Br2O11Te6 (#63)
functional: HSE06@PBE
calculated largest energy gap near the Fermi level: 3.641 eV
calculated E_gap (HOMO-LUMO): 3.641 eV

Sc2GaAlO6 (R3), neutral Al-on-Sc antisite (site 1 of 2), 40-atom cell
functional: LAK
calculated largest energy gap near the Fermi level: 5.005 eV
calculated E_gap (HOMO-LUMO): 5.005 eV

O5TaV (#62), tin incorporated on the tantalum sublattice (Sn_Ta), 1 out of 4
functional: HSE06 hybrid DFT
calculated largest energy gap near the Fermi level: 2.349 eV
calculated E_gap (HOMO-LUMO): 0.000 eV
maximum local spin moment: 0.227 μB

LaYTa2O8 (P2), neutral O interstitial, 24-atom cell
functional: HSE06@PBE
calculated largest energy gap near the Fermi level: 5.830 eV
calculated E_gap (HOMO-LUMO): 5.830 eV

Na5Cl4Br (C2/m), K substituting for Na (site 3 of 3), 1 in 15
functional: HSE06+D3(BJ)
calculated largest energy gap near the Fermi level: 5.511 eV
calculated E_gap (HOMO-LUMO): 5.511 eV

antifluorite Na2S (#225), neutral missing sulfur atom (v_S), 48-atom supercell
functional: DFT (PBEsol)
calculated largest energy gap near the Fermi level: 1.599 eV
calculated E_gap (HOMO-LUMO): 1.034 eV

C40 CrSi2 (P6222)
functional: r²SCANh
calculated largest energy gap near the Fermi level: 1.262 eV
calculated E_gap (HOMO-LUMO): 1.262 eV
measured: band gap = 0.3 eV (approximate value)

B1 MgO, nitrogen incorporated on the oxygen sublattice (N_O), 1 out of 16
functional: r²SCAN0
calculated largest energy gap near the Fermi level: 5.617 eV
calculated E_gap (HOMO-LUMO): 0.000 eV
total magnetic moment per cell: 1 μB
maximum local spin moment: 0.538 μB
measured: undoped MgO (Fm-3m): band gap = 7.8 eV (direct)